At the DFT-r2SCAN level, L12 NbRu3 shows an interband part of Im ε(ω) at a photon energy of 0.5 eV of 115, an interband part of Im ε(ω) at a photon energy of 0.75 eV of 54, an interband part of Im ε(ω) at a photon energy of 1 eV of 54, an interband part of Im ε(ω) at a photon energy of 1.25 eV of 35, an interband part of Im ε(ω) at a photon energy of 1.5 eV of 27 and an interband part of Im ε(ω) at a photon energy of 2 eV of 26.
At the DFT-r2SCAN level, Sb2Ti5Zn (I4/mcm, #140) shows a shear elastic modulus of 71.4 GPa, a Young's modulus E of 180 GPa, a transverse contraction ratio of 0.26, a ρ_calc of 6.48 g/cm^3, an inverse volume compressibility of 125 GPa and a Ranganathan–Ostoja-Starzewski anisotropy index of 0.20.